Computed values

Crystal & Symmetry & System & Functional & Result \\
\hline
TiTaFe2 & Fm-3m & - & DFT-PBE & net magnetic moment 0.20 μB per atom \\
Ge$_2$Sb$_2$Se$_5$ & Cm & +1.6% (010) biaxial strain & DFT-r2SCAN & volume 27.5 Å³ per atom \\